DFT results

According to SevenNet-l3i5+D3(BJ) (machine-learned potential), chalcopyrite AgGaS₂ has a polycrystalline shear modulus in the Voigt-Reuss-Hill approximation of 14.12 GPa, an aggregate Young's modulus Y (VRH) of 39.60 GPa, a stiffness matrix element C11 of 87.46 GPa, a stiffness matrix element C12 of 64.41 GPa, a stiffness matrix element C13 of 59.74 GPa and a stiffness matrix element C33 of 71.92 GPa. Measurements on AgGaS2 (I-42d) find a shear modulus of 19 GPa, a Young's modulus of 52 GPa, a C11 of 87.9 GPa (tetragonal, single crystal, 298 K), a C12 of 58.4 GPa (chalcopyrite, Brillouin scattering), a C13 of 59.2 GPa (tetragonal, single crystal, 298 K) and a C33 of 75.8 GPa (chalcopyrite, Brillouin scattering).
At the MACE-MPA-0 (machine-learned potential) level, ScIn₃Ga₄O₁₂ [C2/m, no. 12] shows a polycrystalline shear modulus in the Voigt-Reuss-Hill approximation of 70.68 GPa, an aggregate Young's modulus Y (VRH) of 185.1 GPa, an ω_max(Γ) of the simulation cell of 623.6 1/cm, an enthalpy of mixing ΔH_mix from the P63/mmc end members InGaO₃ and ScGaO₃ of 9.500 meV per atom, a VRH Poisson's ratio of 0.310 and a longitudinal wave velocity of the polycrystalline aggregate of 6.521 km/s.
At the PET-OMAD-S (machine-learned potential) level, Nb₂VRu₆Zn₃ [Immm, no. 71] shows a polycrystalline shear modulus in the Voigt-Reuss-Hill approximation of 91.49 GPa, an aggregate Young's modulus Y (VRH) of 241.9 GPa, an ω_max(Γ) of the simulation cell of 252.9 1/cm, an enthalpy of mixing ΔH_mix from the Fm3̄m end members NbRu₂Zn and VRu₂Zn of 2.633 meV per atom, a VRH Poisson's ratio of 0.322 and a longitudinal wave velocity of the polycrystalline aggregate of 5.788 km/s.
According to MACE-MPA-0 (machine-learned potential), Ta₂MoSi₂ [P4/mbm, no. 127] has a polycrystalline shear modulus in the Voigt-Reuss-Hill approximation of 119.5 GPa, an aggregate Young's modulus Y (VRH) of 307.8 GPa, a stiffness matrix element C11 of 394.4 GPa, a stiffness matrix element C12 of 188.7 GPa, a stiffness matrix element C13 of 175.4 GPa and a stiffness matrix element C33 of 321.3 GPa.
At the PET-OMAD-S (machine-learned potential) level, Au₂C₃Se₃ [P1̄, no. 2] shows a polycrystalline shear modulus in the Voigt-Reuss-Hill approximation of 11.57 GPa, an aggregate Young's modulus Y (VRH) of 29.33 GPa, an ω_max(Γ) of the simulation cell of 1463 1/cm, a VRH Poisson's ratio of 0.267, a longitudinal wave velocity of the polycrystalline aggregate of 2.241 km/s and a transverse sound velocity vt of the polycrystalline aggregate of 1.263 km/s.
At the PET-MAD-S 1.6 (machine-learned potential) level, ordered Rb₀.₅K₀.₅Au [Amm2, no. 38] shows a polycrystalline shear modulus in the Voigt-Reuss-Hill approximation of 7.53 GPa, an aggregate Young's modulus Y (VRH) of 19.69 GPa, a VRH Poisson's ratio of 0.307, a longitudinal wave velocity of the polycrystalline aggregate of 2.072 km/s, a transverse sound velocity vt of the polycrystalline aggregate of 1.092 km/s and a Debye temperature from elastic constants of 112.1 K.
At the PET-OMat-S (machine-learned potential) level, HfV₈Mo₂W [P3m1, no. 156] shows a polycrystalline shear modulus in the Voigt-Reuss-Hill approximation of 63.15 GPa, an aggregate Young's modulus Y (VRH) of 170.4 GPa, a stiffness matrix element C11 of 281.9 GPa, a stiffness matrix element C12 of 141.4 GPa, a stiffness matrix element C13 of 147.3 GPa and a stiffness matrix element C33 of 262.5 GPa.
According to PET-OMat-S (machine-learned potential), Hf₃Nb₃B₄ [Amm2, no. 38] has a polycrystalline shear modulus in the Voigt-Reuss-Hill approximation of 112.6 GPa, an aggregate Young's modulus Y (VRH) of 283.0 GPa, an ω_max(Γ) of the simulation cell of 646.5 1/cm, an enthalpy of mixing ΔH_mix from the P4/mbm end members Nb₃B₂ and Hf₃B₂ of -14.61 meV per atom, a VRH Poisson's ratio of 0.257 and a longitudinal wave velocity of the polycrystalline aggregate of 5.747 km/s.